PBEsol gives PtAg3 (Pm-3m) a V/N of 16.1 Å³ per atom.